YAgCr2O8 (I-4) was studied in r²SCAN, where its E_form equals -2.10 eV atom⁻¹. Within r²SCAN, HfTiN (I4_1md) is found to have an E_form of -1.34 eV atom⁻¹. Within r²SCAN+rVV10, Ag3SbSe2S2 (C2) is found to have an E_form of -0.14 eV atom⁻¹. Within r²SCAN, UPt6Cu (P4/mmm) is found to have an E_form of -0.51 eV atom⁻¹.